Simulation summary

orthorhombic La5Ge4 (0 1 0) [Pnma] by r²SCAN+rVV10 → surface energy σ 1.06 J/m^2
tetragonal SnGa4Sb2Te (1 1 0) [I-42m] by r²SCAN+rVV10 → surface energy σ 0.65 J/m^2
hexagonal RhAgO2 (0001) [P63/mmc] by r²SCAN+U+rVV10 (remark: may be polar) → surface energy σ 1.37 J/m^2
4H-tin disulfide (10-13) by DFT-r2SCAN → surface energy σ 0.33 J/m^2
Ca2MnSi2O7 [P-421m], (221) surface by DFT-r2SCAN → surface energy σ 1.11 J/m^2
cubic Y4As3 (1 1 1) [I-43d] by r²SCAN+D4 → surface energy σ 1.24 J/m^2
tetragonal Pt8Nb (3 0 1) [I4/mmm] by DFT-r2SCAN → surface energy σ 1.87 J/m^2
orthorhombic barium indate (1 1 0) by r²SCAN+rVV10 → surface energy σ 1.17 J/m^2
monoclinic CoGa3N20O56 (1 1 0) [C2], no spin by r²SCAN+rVV10 (remark: may be polar) → surface energy σ 0.25 J/m^2
tetragonal ZnAg2GeTe4 (1 2 3) [I-4] by DFT-r2SCAN (remark: may be polar) → surface energy σ 0.37 J/m^2
orthorhombic Sn15SiO32 (0 0 1) [Fmmm] by DFT-r2SCAN → surface energy σ 1.36 J/m^2
WMo7F48 [Im-3m], (211) surface by r²SCAN+rVV10 → surface energy σ 0.01 J/m^2
monoclinic Sc18MnY8N27 (0 2 1) [C2/m] by DFT-r2SCAN → surface energy σ 2.03 J/m^2
BaIrIn2 [Cmcm], (010) surface by DFT-r2SCAN → surface energy σ 0.65 J/m^2
tetragonal SnAl2Ti5 (1 1 4) [I4/mmm] by DFT-r2SCAN → surface energy σ 1.63 J/m^2
orthorhombic ZnCa2O3 (0 0 1) [Cmc21] by DFT-r2SCAN (remark: may be polar) → surface energy σ 0.77 J/m^2
Sr5Rh14B10 [Fmmm], (013) surface by DFT-r2SCAN → surface energy σ 1.68 J/m^2
triclinic RbSbF5 (1 1 0) [P1] by r²SCAN+rVV10 → surface energy σ 0.23 J/m^2
triclinic FeCd3Hg8Te12 (1 0 0) [P1] by r²SCAN+rVV10 → surface energy σ 0.34 J/m^2
monoclinic Cu2Sc5 (3 1 -1) [C2/c] by DFT-r2SCAN (remark: perhaps lowered by a distortion) → surface energy σ 1.39 J/m^2
orthorhombic PdIr2 (0 1 3) [Immm] by DFT-r2SCAN → surface energy σ 2.15 J/m^2
tetragonal GaCo5Sc2B2 (1 0 0) [P4/mbm], no spin by DFT-PBEsol → surface energy σ 2.81 J/m^2
HfTi3N [C2/m], (010) surface by DFT-r2SCAN → surface energy σ 1.85 J/m^2
Mo3Co3N [Fd-3m], (111) surface by r²SCAN+rVV10 → surface energy σ 2.87 J/m^2